Calculated properties

Within r2SCAN, Mo replacing Si at the (114)[1-10] STGB in C11b MoSi2 (most favourable site, one antisite defect per 0.81 nm²) is found to have a minimum Mo-Si separation at the Mo antisite of 2.29 Å, a minimum Mo-Mo interatomic distance measured from the antisite atom of 2.64 Å, a Bader charge on the Mo antisite atom of -0.04 e, a Mo antisite Hirshfeld magnetic moment of 0.00 μB and a Voronoi volume of the Mo antisite of 13.7 Å3.